Ta4Mo3Ir (Pmmm) by PET-MAD-S 1.6 (machine-learned potential) → frequency of the lowest Γ-point optical mode (negative values denote imaginary frequencies) 79.82 cm^-1
O4 Si1 Ti1 (P2_1) by rigid-ion Morse (force field) → frequency of the lowest Γ-point optical mode (negative values denote imaginary frequencies) 48.72 cm^-1
Al2 Be1 P2 (P6_3/mmc) by MACE-MPA-0 (machine-learned potential) → frequency of the lowest Γ-point optical mode (negative values denote imaginary frequencies) -161.4 cm^-1
In6 Rh4 Sc3 Ti3 (Amm2) by MACE-MPA-0 (machine-learned potential) → frequency of the lowest Γ-point optical mode (negative values denote imaginary frequencies) 63.26 cm^-1
Al3 Ni1 W2 (R-3m) by SevenNet-0 (machine-learned potential) → frequency of the lowest Γ-point optical mode (negative values denote imaginary frequencies) 73.61 cm^-1
Ag2 Bi3 In1 (Amm2) by PET-OMat-S (machine-learned potential) (remark: doubtful: it relaxed to a cell whose proportions differ from the given one's by over 8%) → frequency of the lowest Γ-point optical mode (negative values denote imaginary frequencies) -37.63 cm^-1
C13H9NSe (P2_12_12_1), at 1 GPa by HSE06+D3(BJ) → frequency of the lowest Γ-point optical mode (negative values denote imaginary frequencies) 23.63 cm^-1
Cr1 In1 Ni2 (Pm-3m) by MACE-MPA-0 (machine-learned potential) → frequency of the lowest Γ-point optical mode (negative values denote imaginary frequencies) 67.08 cm^-1
Co5 Cu3 (Pmm2) by MACE-MPA-0 (machine-learned potential) → frequency of the lowest Γ-point optical mode (negative values denote imaginary frequencies) 88.01 cm^-1
TaNb3As2N2 (Cm) by PET-MAD-S 1.6 (machine-learned potential) → frequency of the lowest Γ-point optical mode (negative values denote imaginary frequencies) 135.4 cm^-1
In1 P1 S2 Se2 (P1) by GGA-PBEsol → frequency of the lowest Γ-point optical mode (negative values denote imaginary frequencies) 60.21 cm^-1, average high-frequency dielectric constant 7.000, directionally averaged long-wavelength refractive index 2.646
SnSi3Sb4S4 (P1) by PET-OMat-S+D3(BJ) (machine-learned potential) → frequency of the lowest Γ-point optical mode (negative values denote imaginary frequencies) 44.19 cm^-1
Cd1 Cu1 Hf1 (P-62m) by SevenNet-0 (machine-learned potential) (remark: doubtful: it relaxed to a cell whose proportions differ from the given one's by over 8%) → frequency of the lowest Γ-point optical mode (negative values denote imaginary frequencies) 42.06 cm^-1
MgSc2ZrO6 (R3) by MACE-MPA-0 (machine-learned potential) → frequency of the lowest Γ-point optical mode (negative values denote imaginary frequencies) 177.2 cm^-1
Mo1 N4 Ti1 V2 (P-6m2) by HSE06 hybrid DFT → frequency of the lowest Γ-point optical mode (negative values denote imaginary frequencies) 165.1 cm^-1
Al2 B3 Zr5 (R-3m) by PET-OMat-S (machine-learned potential) → frequency of the lowest Γ-point optical mode (negative values denote imaginary frequencies) 50.70 cm^-1
Hf1 Nb3 Si2 Sn2 (P-6m2) by GGA-PBEsol → frequency of the lowest Γ-point optical mode (negative values denote imaginary frequencies) 48.25 cm^-1
Cu7 Ni5 (Cmmm) by GGA-PBEsol → frequency of the lowest Γ-point optical mode (negative values denote imaginary frequencies) 93.99 cm^-1
Ta1 Ti1 W2 (Fm-3m) by PET-MAD-S 1.6 (machine-learned potential) → frequency of the lowest Γ-point optical mode (negative values denote imaginary frequencies) 115.7 cm^-1
Co1 Fe2 Ni2 Pt2 (C2/m) by PET-OMat-S (machine-learned potential) → frequency of the lowest Γ-point optical mode (negative values denote imaginary frequencies) 107.7 cm^-1
TaNbAs2 (Imm2), -1.2% biaxial strain in the (001) plane by GGA-PBEsol → frequency of the lowest Γ-point optical mode (negative values denote imaginary frequencies) 135.4 cm^-1
Li1 Na1 O4 S1 (I-4) by MACE-MPA-0 (machine-learned potential) → frequency of the lowest Γ-point optical mode (negative values denote imaginary frequencies) 106.7 cm^-1
W2Ru7Ir (P3m1) by GGA-PBEsol → frequency of the lowest Γ-point optical mode (negative values denote imaginary frequencies) 47.15 cm^-1
FePd2Ni6 (C2/m) by PET-OMat-S (machine-learned potential) → frequency of the lowest Γ-point optical mode (negative values denote imaginary frequencies) 130.3 cm^-1
Al10 Cu2 Pt1 Rh3 (Amm2) by PET-MAD-S 1.6 (machine-learned potential) → frequency of the lowest Γ-point optical mode (negative values denote imaginary frequencies) -57.40 cm^-1
Cu10 Ni5 Ti1 (Cmmm) by MACE-MPA-0 (machine-learned potential) → frequency of the lowest Γ-point optical mode (negative values denote imaginary frequencies) 102.7 cm^-1
Sb2 Se1 Y3 (Immm) by GGA-PBEsol → frequency of the lowest Γ-point optical mode (negative values denote imaginary frequencies) 61.41 cm^-1
C4H12P10S8 (P-1), at 1 GPa by r2SCAN+D3(BJ) → frequency of the lowest Γ-point optical mode (negative values denote imaginary frequencies) 54.42 cm^-1
Zr2MoSi2 (C2/m) by MACE-MPA-0 (machine-learned potential) → frequency of the lowest Γ-point optical mode (negative values denote imaginary frequencies) 100.4 cm^-1
NiCo2CuAl4 (R-3m) by MACE-MPA-0 (machine-learned potential) → frequency of the lowest Γ-point optical mode (negative values denote imaginary frequencies) 109.4 cm^-1
ScTaS4 (P2/m) by rVV10 → frequency of the lowest Γ-point optical mode (negative values denote imaginary frequencies) -123.5 cm^-1
C5 Si3 Zr2 (I-4m2) by MACE-MPA-0 (machine-learned potential) → frequency of the lowest Γ-point optical mode (negative values denote imaginary frequencies) 70.75 cm^-1